InGaZnO4 with an amorphous structure, O atom (neighbours Zn at 1.97 Å (which has 4 O), Zn at 2.04 Å (3 O), Zn at 2.07 Å (4 O), In at 2.13 Å (5 O); 2.78 Å from the defect) at an O vacancy (charge 0; the missing O was bonded to 1 Ga and 2 Zn; nearest metals Zn at 1.6 Å, Ga at 1.7 Å, Zn at 1.8 Å, Zn at 2.7 Å and Zn at 3.3 Å); HSE06 ΔSCF on r2SCAN geometries (remark: not checked against measurements; a learned potential made the glass); XPS chemical shift ΔEb of the O 1s level relative to its mean in the defect-free film 0.38 eV
m-ZrO2(001)/a-SiO2 heterostructure, O atom (bonded to 2 Zr at 1.93 to 1.95 Å with an angle of 155°; 0.7 Å into the monoclinic ZrO2 from the interface) in a stack; PBEsol ΔSCF on HSE06 geometries (remark: atoms' shifts narrowly missed their lab check; one small model of the interface); O 1s photoemission peak shift on the binding-energy scale, measured from the mean position inside the monoclinic-phase ZrO2 -0.45 eV; initial-state part of the O 1s shift (relative to the mean line inside the monoclinic ZrO2) -0.53 eV; final-state (screening) part of the O 1s shift (relative to the mean line inside the monoclinic ZrO2) 0.08 eV
non-crystalline In–Ga–Zn oxide with [In]:[Ga]:[Zn] = 3:1:2, O atom (neighbours Ga at 1.90 Å (which has 4 O), Zn at 1.96 Å (3 O), Zn at 2.08 Å (4 O), In at 2.26 Å (5 O); 2.98 Å from the defect) at an O vacancy (charge +2; the missing O was bonded to 1 In and 2 Zn; nearest metals Zn at 2.2 Å, In at 2.6 Å, Zn at 2.9 Å, Zn at 3.2 Å and In at 3.2 Å); HSE06 ΔSCF on r2SCAN geometries (remark: not checked against measurements; a learned potential made the glass; without the cell's charged background, about 0.2 eV higher per unit of positive charge); XPS chemical shift ΔEb of the O 1s level relative to its mean in the defect-free film 1.27 eV
amorphous Al2O3/amorphous InGaZn4O7 heterostructure, O atom (bonded to 3 Al at 1.81 to 2.02 Å; 4.3 Å from the defect's centre; 5.2 Å into the amorphous Al2O3 from the interface) at an O vacancy (charge +2; 5.1 Å into the amorphous Al2O3 from the interface) in a stack; r2SCAN ΔSCF on HSE06 geometries (remark: atoms' shifts narrowly missed their lab check; one small model of the interface; includes a wider rearrangement of the stack; includes this model's interface dipole); ΔBE(O 1s) vs. the interior mean of defect-free amorphous InGaZn4O7 1.30 eV
4H-SiC, interstitial O atom (O(i)), 4H polytype, charge 0, on the C site with 4 Si at 1.88 to 1.90 Å, atom: O with 1 C at 1.41 Å and 2 Si at 1.59 to 2.00 Å, part of the defect; r2SCAN ΔSCF (remark: such values missed their lab check); O 1s core-level binding energy shift relative to substitutional O on the C site in charge state +2 -2.25 eV; initial-state term of ΔEB(O 1s) (reference: O on the C site, defect charge +2) -3.08 eV; final-state contribution to the O 1s core-level shift relative to O on the C site in charge state +2 0.83 eV
alpha-Al2O3 in R-3c, No. 167, Ge–vacancy defect pair (Ge(Al)–Va(Al)), charge -2, atom: O with 2 Al at 1.80 Å and 1 Ge at 1.85 Å, 1.9 Å from the defect; r2SCAN ΔSCF (remark: such values missed their lab check); ΔBE(O 1s) vs. defect-free bulk -1.03 eV; initial-state component of the oxygen 1s XPS chemical shift, referenced to the defect-free host -0.94 eV; core-hole screening component of the oxygen 1s XPS chemical shift vs. the defect-free crystal -0.09 eV
amorphous oxide of In and Ga in the atomic ratio 3:1, O atom (neighbours In at 2.02 Å (which has 6 O), In at 2.04 Å (5 O), In at 2.06 Å (4 O); 2.4 Å from the defect) at interstitial H (charge -1; as H on metal; nearest metals In at 1.9 Å, In at 2.0 Å, In at 3.2 Å, In at 3.4 Å and In at 3.5 Å); r2SCAN ΔSCF (remark: not checked against measurements; a learned potential made the glass; usually not the lowest form at this charge; without the cell's charged background, about 0.2 eV higher per unit of positive charge); XPS chemical shift ΔEb of the O 1s level relative to its mean in the defect-free film -0.64 eV
Al2O3/In0.5Ga0.5As(001) stack (cation-terminated substrate), O atom (bonded to 2 Al at 1.75 to 1.91 Å and 1 Ga at 2.00 Å; 4.4 Å from the defect's centre; 2.5 Å into the amorphous Al2O3 from the interface) at an As vacancy (charge +1; 1.9 Å into the In0.5Ga0.5As from the interface) in a stack; HSE06 ΔSCF (remark: atoms' shifts narrowly missed their lab check; one small model of the interface; the alloy is an ordered stand-in); ΔBE(O 1s) vs. the interior mean of defect-free amorphous Al2O3 -0.58 eV
amorphous oxide of In and Zn in the atomic ratio 1:3, O atom (neighbours Zn at 1.93 Å (which has 4 O), Zn at 1.94 Å (4 O), Zn at 1.97 Å (4 O), Zn at 1.97 Å (4 O); 2.82 Å from the defect) at an O vacancy (charge 0; the missing O was bonded to 1 In and 3 Zn; nearest metals Zn at 1.7 Å, In at 1.9 Å, Zn at 2.1 Å, Zn at 2.4 Å and Zn at 3.2 Å); LAK ΔSCF on r2SCAN geometries (remark: not checked against measurements; a learned potential made the glass; it may ionize in a larger cell); XPS chemical shift ΔEb of the O 1s level relative to its mean in the defect-free film 0.05 eV
amorphous Al2O3 film between (110)-oriented molybdenum electrodes, O atom (bonded to 2 Al at 1.67 to 1.70 Å with an angle of 149°; 5.4 Å into the amorphous Al2O3 from the electrode's outer plane) in a stack; PBEsol ΔSCF on r2SCAN geometries (remark: atoms' shifts narrowly missed their lab check; one small model of the interface; the stack has a lower, rebuilt form; the shift's zero is unsure by a few tenths of an eV); core-level shift (CLS) of O 1s from its mean binding energy in amorphous Al2O3 between 3 and 5.5 Å from the metal -0.76 eV; initial-state shift of the oxygen 1s binding energy from its average in the amorphous Al2O3 at distances of 3 to 5.5 Å from the metal -1.17 eV; screening contribution to the O 1s binding energy shift relative to the average at 3–5.5 Å from the metal in amorphous Al2O3 0.41 eV
CH3-terminated amorphous SiO2 (4.1 Si-CH3 nm⁻²), O atom (in a molecule with no bond to the surface; bonded to C and Si; one of 3 alike) of intact adsorbed (3-aminopropyl)triethoxysilane, adsorbate coverage of 0.69 per nm²; PBEsol ΔSCF on r2SCAN+rVV10 geometries (remark: not checked against measurements; one small patch, and a learned potential made the glass); core-level O 1s binding-energy shift (relative to O bonded to C and Si in gaseous APTES) -0.35 eV
cubic Y2O3 in Ia-3, No. 206, F-on-O substitution (F(O)), charge -1, atom: O with 4 Y at 2.21 to 2.30 Å and 1 F at 2.56 Å, 2.6 Å from the defect; r2SCAN ΔSCF (remark: such values missed their lab check); ΔBE(O 1s) vs. defect-free bulk -0.51 eV; initial-state component of the oxygen 1s XPS chemical shift, referenced to the defect-free host -0.50 eV; core-hole screening component of the oxygen 1s XPS chemical shift vs. the defect-free crystal -0.01 eV
adsorbate-free W (110) facet, O atom (in C6H5CoO; bonded to C, and to W of the surface) of the adsorbed product of the step CoCp(CO)2 → Co(C5H5)(CO)* + CO*, adsorbate coverage of 0.88 per nm²; PBEsol ΔSCF on r2SCAN+rVV10 geometries (remark: not checked against measurements; the product may have lower forms); core-level O 1s binding-energy shift (relative to O bonded to C in gaseous CoCp(CO)2, after adding the adsorbate-free surface's work function) -3.30 eV
bare RuAl(110), O atom (bonded to C, and to Ru of the surface; one of 3 alike) of intact adsorbed tricarbonyl(2,3-dimethylbutadiene)ruthenium, coverage 1.00 per nm²; PBEsol ΔSCF on r2SCAN+rVV10 geometries (remark: not checked against measurements; at best metastable, as a reacted form is lower); O 1s core-level shift relative to O bonded to C in gas-phase Ru(dmbd)(CO)3, with the work function of the adsorbate-free surface added -3.25 eV
amorphous SiO2 between TiN(001) electrodes with 1.7 more O per nm², O atom (bonded to 2 Si at 1.64 to 1.67 Å with an angle of 94°; 4.2 Å into the amorphous SiO2 from the electrode's outer plane) in a stack; LAK ΔSCF on r2SCAN geometries (remark: atoms' shifts narrowly missed their lab check; one small model of the interface; the shift's zero is unsure by a few tenths of an eV); core-level shift (CLS) of O 1s from its mean binding energy in amorphous SiO2 between 3 and 5.5 Å from the metal -0.21 eV
amorphous Al2O3 on amorphous InGaZnO4, O atom (bonded to 1 C at 1.40 Å, 1 Ga at 2.02 Å and 1 Al at 2.03 Å; bonded to the added C; 0.2 Å into the amorphous InGaZnO4 from the interface) at C on O's site with added H (charge +4; spin moment 1 μB; 0.4 Å into the amorphous InGaZnO4 from the interface) in a stack; r2SCAN ΔSCF on HSE06 geometries (remark: atoms' shifts narrowly missed their lab check; one small model of the interface; the mean of any spin-split line; includes a wider rearrangement of the stack; atoms move off their sites; a lower structure may be missing); ΔBE(O 1s) vs. the interior mean of defect-free amorphous InGaZnO4 1.77 eV